First-principles data

[PBEsol+D3(BJ)] ordered InGa₀.₅Al₀.₅O₃ (space group R3) (remark: doubtful: it includes the strain energy of another functional's geometry): E_mix (ref. In₃AlO₆ and Ga₃AlO₆, both R3) = 2.163 meV atom⁻¹